Computed values

formula	space group	theory	hyperbolic bandwidth [eV]	C* (CIE L*C*h)	CIELAB lightness	a* (redness/greenness)	yellowness (b*)	minimum plasma energy over polarizations [eV]
AlCZr$_{3}$	Cmcm	DFT-r2SCAN	0.00	4	72	1	4	2.26